Calculations on Pt on 3C-SiC(110) with DFT (r2SCAN) yield an interface energy of -0.66 J/m². Calculations on a CoSi2 contact on Si (001), with S segregation with DFT (r2SCAN) yield an interface energy of 1.08 J/m².